Computed values

ordered Mg0.5Hg0.5BeTe2 in #111 | HSE06 | m_h* (harmonic average over directions): 0.265 m0 | Hill shear modulus: 23.65 GPa | E_Hill: 60.99 GPa | highest Γ-point phonon frequency of the simulation cell: 455.6 cm^-1 | ν_VRH: 0.289 | longitudinal wave speed c_L in a polycrystal: 3.774 km s⁻¹
RbLiHgF6 in P312 | PBEsol | V/N: 17.3 A^3/atom